{"compound": "elementary step COOH* + * → CO* + OH* on Al-terminated Ni₂Al₃(101̄1)", "method": "optB88-vdW//rev-vdW-DF2", "remark": "not checked against measurements", "ΔE_r (each adsorbed species calculated separately) [eV]": -1.09}
{"compound": "amorphous sp²-bonded BN", "system": "reaction B-N + H2S → B-SH + H-N of one molecule with one B-N bond, lowest found in a search over such bonds", "method": "PBE0-D3(BJ) on r²SCAN+rVV10 geometries", "remark": "the same calculation in r2SCAN+rVV10 missed its lab check on reaction energies; the glass is a bond-switching model", "ΔE_rxn (vs. free molecule + empty glass, negative = favourable) [eV]": -2.15}